DFT results

TlCdAsBr₆ (space group P312), (11-20) face, 10.4 Å thick layer / GGA-PBEsol / electron affinity: 3.72 eV
HfSSe (space group C2/m), nanosheet, N = 3 layers / DFT-LDA / electron affinity: 5.40 eV
GaTe (space group R-3m), nanosheet, 1L / rVV10 / electron affinity: 4.12 eV
Cd₂HgS₃ (space group P3m1), (11-20) face, 8.3 Å thick layer / r²SCAN / electron affinity: 4.43 eV
BaMgAsH (space group P3m1), (11-20) face, 9.0 Å thick layer / r2SCAN+D3(BJ) / electron affinity: 2.21 eV
Tl₂Cu₂HfSe₄ (space group C2/m), (0 1 0) face, 7.7 Å thick layer / r²SCAN / electron affinity: 3.94 eV
Al₂B₂P₃Sb (space group R3m), (11-20) face, 3.7 Å thick layer / GGA-PBEsol / electron affinity: 4.36 eV
Hf₂PtSe₄Te₂, neutral Te_Se center (site 2 of 4) in a sheet, supercell of 27 atoms / HISS (remark: doubtful) / electron affinity: 4.35 eV
TiSiO₄ (space group P-42₁m), (1 0 0) face, 8.7 Å thick layer / r²SCAN / electron affinity: 5.46 eV
Ba2Sr2P2O (space group I4/mmm), (100) surface, 4.8 Å film / HSE / electron affinity: 1.35 eV
thortveitite-type Co₂P₂O₇, (1 1 0) face, 10.0 Å thick layer / GGA-PBEsol / electron affinity: 5.68 eV
Pb7S2Se2Te3 (space group P-1), (110) surface, 8.5 Å film / r2SCAN+rVV10 / electron affinity: 3.79 eV